First-principles data

Task: estimate the HSE06 result for a neutral La vacancy in La2Ni9Si (Cmmm) (36-atom cell).
Answer: electronic density of states near the Fermi level (within about 0.4 eV) 0.537 states/eV per atom

Q: What does HSE12s give for a neutral Ti-on-W antisite (site 2 of 2) in W2TiSi2C5 (R3m) (40-atom cell)?
A: The electronic density of states near the Fermi level (within about 0.4 eV) is 0.259 states/eV per atom.

Q: What does MVS give for the neutral carbon vacancy (next to 3 Hf and 3 Ta) in HfTa3C2As2 (P3m1) (32 atoms/cell)?
A: The electronic density of states near the Fermi level (within about 0.4 eV) is 0.313 states/eV per atom.

Q: What does optB88-vdW give for a neutral Si vacancy in TaTi5C4Si2 (P-3m1) (48-atom cell)?
A: The electronic density of states near the Fermi level (within about 0.4 eV) is 0.390 states/eV per atom.